r2SCAN+U run on sodium cobalt tantalum oxide (NaCoTaO4) in Pc finished: computed electronic band gap = 1.59 eV
r2SCAN+U run on NaNiRuO4 in Pmc21 finished: shear elastic modulus = 74 GPa, Young modulus = 187 GPa
DFT-r2SCAN run on AgThNTe in P4/nmm finished: E_form = -1.34 eV/atom
HSEsol run on LiBaInP2 in P21/c finished: E_form = -0.88 eV/atom